Simulation summary

Within r2SCAN+SOC, the (100) surface of ScAlGe (P4/nmm) (7.7 Å film) is found to have a work function of 3.80 eV.
Within PBEsol+DMFT, F substituting for O (4-fold site) in IrNi2AgO6 (R3) (1 in 24) is found to have a largest screened d-shell local moment in the paramagnetic phase of 1.725 Bohr magnetons and a largest instantaneous d-electron local moment of 1.841 Bohr magnetons.